{"formula": "Cd2SeTe", "sg": "R3m, no. 160", "case": "biaxial ε∥ = -1.5%, (0001) plane", "xc": "PET-OMat-S (machine-learned potential)", "remark": "without LO-TO splitting", "top optical phonon [cm-1]": 165}
{"formula": "TaNbO5", "sg": "P2/m", "case": "-2.4% biaxial strain in the (001) plane", "xc": "optB88-vdW", "remark": "doubtful", "mean electron mass [m_e]": 0.75}